First-principles data

Compound; Space group; Case; Method; Remark; Spin-spin contribution to the zero-field splitting D [MHz]; Magnitude of the zero-field splitting parameter E (spin-spin contribution only) [MHz]
4H-SiC; P6_3mc; vacancy–nitrogen complex (V_{Si}–N_{C}), 4H phase, S = 3/2 center at the C h site and Si k site, net charge 0 e, local symmetry close to Cs; r2SCAN on HSE06 geometries; "such values missed their lab check; a state with opposed spins is lower; not HSE06's ground state; not corrected for spin contamination; values under 150 MHz may be the supercell's"; 1380; 41